First-principles data

formula & symmetry & theory & result \\
\hline
Sc6Rh5Cu & Immm & DFT (r2SCAN) & permittivity at 633 nm (ε1) -5.5; permittivity at 633 nm (ε2) 10 \\
Yb2LuBiO6 & P21/c & DFT (r2SCAN) & energy above hull 155 meV/atom; cohesive energy 5.64 eV/atom; density 9.69 g/cm³; formation energy with spin-orbit coupling -2.838 eV/atom \\